Relaxed structures from a DFT study of the aqueous cleavage of the Sc-N bond of Sc(OH)2(H2O)-NHSc(OH)2(H2O) (a cluster model of ScN) by HF2⁻; 3 further explicit waters

They can include metastable forms and fragments. Learned potentials proposed many of the starting structures.

An intermediate (2 F, 16 H, 1 N, 9 O and 2 Sc atoms, charge -1, singlet), relaxed in B3LYP-D4 in a continuum of water:
30
pbc="F F F"
O 0.081 2.608 0.212
Sc -1.203 1.022 -0.005
O -2.55 1.594 1.423
O -2.292 -0.919 -0.447
N -0.015 -0.313 1.256
Sc 1.051 -2.152 0.523
O 2.858 -0.826 0.91
O -0.749 -2.956 -0.063
O 1.169 -1.277 -1.534
F 1.095 -2.949 2.324
F 2.351 -3.478 -0.198
O 2.551 1.704 0.137
O -2.872 1.972 -1.294
O -0.338 0.709 -1.9
H -0.051 3.151 1.002
H -2.304 1.448 2.346
H -2.692 -0.993 -1.326
H -1.721 -1.758 -0.32
H -0.666 -0.71 1.942
H 2.76 0.133 0.639
H -1.175 -3.587 0.534
H 1.042 -1.906 -2.259
H 0.558 -0.459 -1.737
H 3.673 -1.139 0.489
H 1.61 2.072 0.191
H 3.103 2.331 0.627
H -2.628 2.346 -2.155
H -3.446 2.628 -0.869
H 0.177 1.442 -2.264
H 0.622 0.263 1.813

The products' complex (2 F, 16 H, 1 N, 9 O and 2 Sc atoms, charge -1, singlet), relaxed in B3LYP-D4 in a continuum of water:
30
pbc="F F F"
O 1.156 -1.411 -0.89
Sc 0.538 0.454 -1.518
O -1.395 0.072 -0.831
O 2.204 0.875 -2.597
N -0.387 2.42 -2.471
Sc -0.387 -1.27 3.036
O -1.594 -1.463 1.175
O 1.308 -1.703 1.638
O -0.092 0.826 2.363
F -0.782 -3.174 3.327
F 1.041 -1.112 4.389
O -1.924 -0.599 4.147
O -0.265 -0.493 -3.501
O 1.022 1.494 0.187
H -1.714 -2.356 0.819
H -2.114 0.716 -0.853
H 2.185 -1.4 1.914
H 2.293 1.561 -3.271
H -0.615 2.302 -3.461
H -1.248 2.722 -2.009
H 1.267 -1.593 0.612
H 0.376 1.105 1.482
H -0.821 1.447 2.502
H -2.021 0.335 4.376
H 1.864 -1.877 -1.355
H -1.524 -0.827 0.357
H -0.965 -1.155 -3.391
H 0.4 -0.911 -4.07
H 1.928 1.807 0.308
H 0.263 3.208 -2.416

The products' complex (2 F, 16 H, 1 N, 9 O and 2 Sc atoms, charge -1, singlet), relaxed in B3LYP-D4 in a continuum of water:
30
pbc="F F F"
O 0.93 2.192 2.673
Sc 1.238 0.647 0.944
O -0.555 -0.143 1.659
O 1.506 -0.915 -0.361
N 2.253 -0.612 2.68
Sc -2.305 -0.904 -2.156
O -1.877 -1.221 -4.103
O -0.533 -2.017 -1.397
O -0.887 0.792 -2.342
F -3.295 -2.574 -1.839
F -3.882 0.254 -2.386
O -2.455 -0.265 -0.017
O 0.215 1.897 -0.342
O 3.047 1.538 0.714
H 3.179 -0.954 2.408
H -0.611 -0.862 2.301
H 2.267 -0.911 -0.957
H 0.305 -1.572 -0.985
H 1.345 3.059 2.545
H 1.707 -1.435 2.945
H -0.706 -2.816 -0.878
H -0.428 1.258 -1.538
H 3.806 1.45 1.305
H -2.284 -1.968 -4.561
H 0.007 2.379 2.908
H -1.684 -0.226 0.675
H -3.029 0.493 0.165
H 0.56 2.775 -0.553
H -0.222 0.725 -3.043
H 2.387 -0.066 3.534
